Computed values

crystal & space group & theory & calculated band gap with spin-orbit coupling [eV] & measured \\
\hline
Li$_3$Cu$_4$SnO$_8$ & #12 & r2SCAN & 0.00 & - \\
HfCoRhSn & #216 & r2SCAN & 0.00 & - \\
Hf2TiNi2Pd2P4 & Pm & r2SCAN & 0.00 & - \\
Cs$_3$Na$_2$Sb$_4$ & #12 & r²SCAN+rVV10 & 0.00 & - \\
Zr2CrCoIr2Al2 & P-4m2 & r2SCAN & 0.00 & - \\
Fe$_2$Ni$_3$Ir$_2$ & #12 & r2SCAN & 0.00 & - \\
CaAg$_2$Sn & #59 & r2SCAN & 0.00 & - \\
Cu$_3$SbTe$_4$ & #31 & HSE06 & 0.00 & - \\
ordered LaSb$_{0.5}$As$_{0.25}$P$_{0.25}$ & #10 & r²SCAN+rVV10 & 0.00 & - \\
Rh$_2$AuSn$_4$ & #166 & r2SCAN & 0.00 & - \\
Ca$_3$Y$_3$Sn$_4$ & #38 & r2SCAN & 0.00 & - \\
ZrOsP & Pnma & r2SCAN & 0.00 & ZrOsP (phase not stated): band gap 0 eV (a metal, no gap) \\
Ag3Bi3InSe8 & R-3m & r²SCAN+rVV10 & 0.00 & - \\
SrPd$_2$Sb$_2$ & #11 & HSE06 & 0.00 & SrPd2Sb2 (ThCr2Si2 type, I4/mmm): band gap 0 eV (a metal, no gap) \\
Ti$_2$Fe$_2$IrPdAl$_2$ & #115 & r2SCAN & 0.00 & - \\
Sr$_2$GaGeTe$_5$ & #36 & r²SCAN+rVV10 & 0.00 & - \\
VPdPt$_2$ & #139 & r2SCAN & 0.00 & - \\
hexagonal Sb2Te & P-3m1 & HSE06 & 0.00 & - \\
MgAg$_2$Au & #123 & r2SCAN & 0.00 & - \\
Ni$_2$PdPtGe$_2$ & #99 & r2SCAN & 0.00 & - \\
CuTcI6 & C2/m & r²SCAN+rVV10 & 0.00 & - \\
LaRhIrSnP & P4/nmm & r2SCAN & 0.00 & - \\
CeIr$_2$B$_2$C & #139 & r2SCAN & 0.00 & - \\
CaIr$_4$Si$_3$ & #123 & r2SCAN & 0.00 & - \\